DFT results

Within GGA-PBE, Al₃Ti₂ in R3̄m, rhombohedral is found to have a G_Hill of 53.72 GPa, a Young's modulus (Voigt–Reuss–Hill average) of 135.5 GPa, a stiffness matrix element C11 of 154.8 GPa, a stiffness matrix element C12 of 59.18 GPa, a stiffness matrix element C13 of 52.85 GPa and a stiffness matrix element C33 of 219.8 GPa. Within MACE-MPA-0 (machine-learned potential), Mo₂Ru₅Co in Amm2, orthorhombic is found to have a G_Hill of 145.3 GPa, a Young's modulus (Voigt–Reuss–Hill average) of 372.6 GPa, a VRH Poisson's ratio of 0.282, a vL (polycrystal) of 6.530 km/s, a shear sound speed (polycrystalline) of 3.597 km/s and an elastic-constant Debye temperature TD of 495.5 K.